{"compound": "WAl4", "space_group": "I4/m", "method": "MACE-MPA-0 (machine-learned potential)", "cell volume per atom [Å³ per atom]": 14.6}
{"compound": "BeCN2", "space_group": "I-4m2", "system": "+4.5% biaxial strain parallel to (001)", "method": "HSE06", "computed energy band gap [eV]": 5.26}
{"compound": "PdPtGe", "space_group": "P4/nmm", "method": "LDA", "cell volume per atom [Å³ per atom]": 15.3}
{"compound": "CaY2AlO", "space_group": "P4/mmm", "method": "PBEsol", "remark": "without LO-TO splitting", "top zone-centre optical mode [cm⁻¹]": 412}
{"compound": "Mg3CdSSeTe2", "space_group": "Cm", "system": "under 4 GPa", "method": "HSEsol", "computed minimum vertical band gap [eV]": 2.428}
{"compound": "niobium(IV) fluoride (NbF4)", "space_group": "I4/mmm", "system": "-1% [100] uniaxial strain", "method": "vdW-DF2", "D(E) averaged from about 0.2 eV below to about 0.2 eV above EF [states/eV per atom]": 0.627, "E_strained − E_unstrained [meV per atom]": 1.503, "uniaxial stress σ (positive in tension) [GPa]": -2.639}
{"compound": "K2PdH2", "space_group": "I4/mmm", "method": "r²SCAN", "mean electronic dielectric constant ε∞": 4.986, "isotropically averaged refractive index n(λ → ∞)": 2.233}
{"compound": "HfRuRh2B", "space_group": "P4/mmm", "method": "PBEsol", "wavenumber of the lowest-lying optical phonon at the Brillouin zone centre (negative if imaginary) [cm⁻¹]": 115.9, "ρab (phonon-limited, 300 K) [μΩ cm]": 41.79, "phonon-limited resistivity along the c axis at 300 K [μΩ cm]": 22.16, "total EPC strength λ": 0.465, "300 K electron mean free path [nm]": 5.234}